{"formula": "Ga3B3NAs5", "sg": "P2, monoclinic", "case": "neutral boron vacancy defect (Vac_B) (next to 4 As), 24-atom cell, from the pure elements", "xc": "HSE06", "remark": "doubtful", "formation energy [eV]": 0.60}